beta-Ga2O3, substitutional Li on the Ga site, on the Ga site with 6 O neighbours at a mean 2.00 Å, net spin 1 μB at charge -1 and 0 μB at charge -2, in a metastable form at charge -1 by DD-r2SCAN (remark: such values missed their lab check) -> energy released on relaxing charge state -1 from the equilibrium geometry of charge state -2 to its own 1.13 eV, Huang–Rhys factor S for relaxation in charge state -1 from the geometry of charge state -2 26, effective phonon energy ħΩ in charge state -1, along the -1/-2 configuration coordinate 38 meV, energy released on relaxing charge state -2 from the equilibrium geometry of charge state -1 to its own 1.36 eV, Huang–Rhys factor S for relaxation in charge state -2 from the geometry of charge state -1 28, effective phonon energy ħΩ in charge state -2, along the -1/-2 configuration coordinate 43 meV
formation of the SnCl(OH)⁻ product ion from gas-phase SnCl(OH)2⁻ by OH loss by ωB97M-V//ωB97X-D3(BJ) (remark: not checked against measurements) -> 0 K dissociation energy 4.15 eV
freestanding HfO2 membrane with (001) faces and 6 cation layers, derived from the monoclinic P21/c polymorph, with 4 H2O taken up on each face per 26 Å² cell by HSE06 on r2SCAN+rVV10 geometries (remark: this method missed its lab check; some molecules are loosely bound and turn easily; sensitive to the arrangement of H; the k-mesh can miss a band edge) -> E_vac − E_VBM(bulk) averaged over both surfaces 7.47 eV
reaction of [Ga(H2PO4)(H2O)5]²⁺ with H2PO4⁻ in water to give [Ga(H2PO4)2(H2O)4]⁺ and H2O, ligand, in any protonation state: phosphate by ωB97M-V/C-PCM//B3LYP-D4 with no outer waters (remark: the same calculation in ωB97M-V/SMD missed its lab check) -> binding constant expressed as log10 K at 25 °C 17.0
gaseous TiMeF3, name: trifluoro(methyl)titanium by ωB97X-D3(BJ) -> ZPVE 1.148 eV, lowest harmonic vibrational frequency 124 cm^-1, maximum harmonic vibrational wavenumber 3151 cm^-1
amorphous Al2O3 with 7.2 OH per nm², reaction [C5H7O2]* + WCl5 → Cl* + [C5H7O2]WCl4 at a full inhibitor layer of acetylacetone (enol) (bound by Hacac + OH* → C5H7O2* + H2O; 3.6 per nm²), 1.11 nm² cell, gas at 10 Pa by transition-state theory on r2SCAN+rVV10 (remark: not checked against measurements; from a constrained structure, not a true saddle; one patch of a glass that a learned potential made; the slab has a lower form; the true top may be higher; with estimated vibrations) -> common logarithm of the net per-site reaction rate in s⁻¹ at 250 °C, competition from other reactions ignored -23.9, common logarithm of the net per-site reaction rate in s⁻¹ at 400 °C, competition from other reactions ignored -18.8, common logarithm of the net per-site reaction rate in s⁻¹ at 550 °C, competition from other reactions ignored -15.5
aqueous [MoO2F(OH)(H2O)2] complex, distorted octahedral, singlet by ωB97M-V/SMD//B3LYP-D4 with no outer waters -> net atomic charge of molybdenum from intrinsic atomic orbitals 1.93 e, IAO charge on the F ligand -0.58 e, mean q_IAO per oxo ligand -0.60 e, net charge of the coordinated OH group in the intrinsic atomic orbital basis -0.40 e, average H2O ligand charge (IAO) 0.13 e, charge of the most positive hydrogen atom in the intrinsic atomic orbital basis 0.435 e
Bi ad-cluster of 3 atoms on Cu(100), lowest flat-lying form by r2SCAN+rVV10 -> shortest Bi-Bi internuclear distance in the cluster 3.10 Å, d_min(Cu_surf) 2.63 Å, total Bader charge of the cluster 0.24 e, net spin magnetisation of the cluster by Hirshfeld partitioning 0.0 Bohr magnetons, cluster–support adhesion energy, E_adh (gas-phase cluster fixed in the adsorbed geometry as reference, positive for binding) 7.82 eV
monoclinic InGaZnO4 (indium gallium zinc oxide) (P2/m, #10), complex formed by substitutional Mg on the Zn site and substitutional F on the O site, Ga and Zn ordered in rows, charge +1, on the O site with 1 Zn at 1.98 Å and 3 In at 2.15 to 2.17 Å, atom: Mg with 4 O at 1.94 to 2.10 Å and 1 F at 2.03 Å, part of the defect by r2SCAN -> ground-state Bader charge of Mg 1.68 e
hydroxylated ZrO2 (monoclinic) (001), 7.5 bridging OH/nm^2, reaction O-Hf(NEtMe)3* + H2O → O-Hf(NEtMe)2(OH)* + HNEtMe (co-reactant's ligand exchange; following O-H* + Hf(NEtMe)4 → O-Hf(NEtMe)3* + HNEtMe; the grafted Hf is bonded to two O and one OH of the surface), 1.07 nm² cell by rev-vdW-DF2//r2SCAN+rVV10 (remark: r2SCAN+rVV10 missed its lab check on barriers; a higher saddle may lie on the way; the barrier may be largely the molecule's release from another site) -> activation barrier from the adsorbed state 0.74 eV, ΔE‡ measured from the infinitely separated reactants -0.08 eV, reverse activation energy from the adsorbed products 1.11 eV
gas-phase reaction Rh(EtCp)(chd) + NH3 → Rh(NH2)(chd) + EtCpH, chd: 1,3-cyclohexadiene by PBE0-D3(BJ) (remark: not checked against measurements) -> ΔH_rxn at 298 K 200.5 kJ mol⁻¹, entropy of reaction at 298 K and 1 bar 50 J/(mol K)
polar orthorhombic (Pca21) HfO2 with La on 12.5% of the cation sites and W on 6.25% of the cation sites, stress-free, one quasi-random Hf26La4W2O64 cell by HSE06 (remark: not checked against measurements) -> calculated E_g (counting any defect levels) 4.00 eV